First-principles data

* a-SiO2 (4.1 OH/nm²), reaction O-H* + Mo(cht)(CO)3 → O-Mo(CO)3(cht·H)* (Mo(cht)(CO)3 = tricarbonyl(cycloheptatriene)molybdenum) at a full inhibitor layer of trimethoxy(propyl)silane (bound by Si(nPr)(OMe)3 + H* → SiC5H13O2* + CH4O; 2.8 per nm²), less one molecule per cell,, 1.45 nm² cell: HSE06-D3(BJ)//r²SCAN+rVV10 (remark: not checked against measurements; one patch of a glass that a learned potential made; the slab has a lower form) energy of the adsorbed products relative to the separated reactants -0.31 eV
* amorphous oxide with a metal composition of In:Ga:Zn = 3:1:2, In atom (bonded to 5 O; 3.94 Å from the defect) at interstitial H (charge -1; as H on metal; nearest metals In at 1.8 Å, In at 2.1 Å, Zn at 2.6 Å, Ga at 3.1 Å and In at 3.2 Å): HSE06 on r²SCAN geometries (remark: such values missed their lab check, which had only other elements; a learned potential made the glass; usually not the lowest form at this charge) ¹¹⁵In NQCC (C_Q) -222 MHz
* the gas-phase reaction NH2Cl → NHCl + H: a collision-limit estimate on r²SCAN-D4//PBE0-D3(BJ) (remark: not checked against measurements) upper limit of log10 k∞ (k∞ in s⁻¹) at 200 °C -23.1, upper limit of log10 k∞ (k∞ in s⁻¹) at 300 °C -16.2, upper limit of log10 k∞ (k∞ in s⁻¹) at 400 °C -11.2
* bare Mo(110), ordered monolayer of the alkyne C14H26 (R-C≡CH → RCC* + ½ H2, R = dodecyl), 3.58 molecules per nm², 1 per cell: BEEF-vdW on rev-vdW-DF2 geometries (remark: not checked against measurements) energy change per molecule on reaction of the gas with the uncoated surface (negative if energy is released) -3.82 eV, work function of the surface without the monolayer 4.79 eV
* hydroxylated monoclinic ZrO2(-111), with 4.5 bridging OH per nm², reaction [C4H11O3P]* + Ru(tmm)(CO)3 → [C4H11O3P]Ru(tmm)(CO)2* + CO (Ru(tmm)(CO)3 = tricarbonyl(trimethylenemethane)ruthenium) at a full inhibitor layer of butylphosphonic acid (bound by BuPO3H2 + OH* → PC4H10O3* + H2O; 4.5 per nm²), 1.33 nm² cell, gas at 10 Pa: transition-state theory on HSE06-D3(BJ)//r²SCAN+rVV10 (remark: not checked against measurements; an unconfirmed saddle; the reference layer relaxed to a lower form; the separated products may be too high; with estimated vibrations) log10 of the net rate per site in s⁻¹ at 150 °C, ignoring competing reactions -22.5, log10 of the net rate per site in s⁻¹ at 250 °C, ignoring competing reactions -18.1, log10 of the net rate per site in s⁻¹ at 350 °C, ignoring competing reactions -15.1
* 4H-SiC, F_C-V_Si, 4H polytype, charge +1, spin 1, on the hexagonal site of Si and the quasi-cubic site of C, about Cs symmetry, nucleus: Si with 4 C at 1.82 to 1.90 Å, 1.82 Å from the atom with the most spin: r²SCAN on HSE06 geometries (remark: the isotropic part lacks core polarization) isotropic hyperfine constant a(²⁹Si) 11.5 MHz, ²⁹Si anisotropic HFCC A_aniso (A∥ = A_iso + 2A_aniso) -0.62 MHz
* the reaction C2H6* → 2 CH3* on Ni(111): harmonic transition-state theory on r²SCAN+rVV10//rev-vdW-DF2 (remark: the same calculation in rev-vdW-DF2 missed its lab check on barriers) log10 k_f(200 °C) in s⁻¹ -11.3, log10 k_f(300 °C) in s⁻¹ -7.3, log10 k_f(400 °C) in s⁻¹ -4.6, log10 of the backward rate constant in site⁻¹ s⁻¹ at 300 °C and unit coverages -7.8, log10 of the reactive uptake coefficient per gas-surface collision at T = 300 °C -18.8
* gas-phase dissociative ionization e⁻ + Rh(iPr-amd) → Rh⁺ + iPr-amd + 2 e⁻, iPr-amd: N,N'-diisopropylacetamidinato: PBE0-D3(BJ)//ωB97X-D3(BJ) (remark: not checked against measurements; a ground state's spin is unsure; an atom's spin-orbit lowering may be too small) thermochemical onset at 0 K 10.42 eV
* H-terminated Si(001)-(2×1) under +3.0% biaxial strain, reaction PH3(g) + H* → PH2* + H2(g) (exchange with a surface group; the two bonds swap partners) at a surface Si atom, 2.51 nm² cell: r²SCAN+rVV10 zero-point vibrational energy (ZPVE) correction to the barrier height, measured from the adsorbed state -0.10 eV, change in the transition-state energy on including ZPE, versus separated reactants -0.05 eV, zero-point energy correction to the adsorption energy before reaction 0.05 eV, ZPE contribution to the overall reaction energy, with reactants and products both at infinite separation -0.10 eV
* WSi2(1 1 0) slab, C11b structure, unreconstructed: RPBE on rescaled PBEsol geometries (remark: not checked against measurements) work function Φ 4.2 eV
* hexagonal Zr in P63/mmc, solute Cu atoms: optB86b-vdW on r²SCAN geometries (remark: the same calculation in r2SCAN missed its lab check; this route is in doubt) equilibrium E_a for interstitial diffusion, from the ground-state site 1.39 eV
* the gas-phase dissociative electron attachment e⁻ + MeNO2 → CH2NO2 + H⁻, parent molecule: nitromethane: ωB97M-V//ωB97X-D3(BJ) (remark: not checked against measurements) thermochemical onset at 0 K 3.52 eV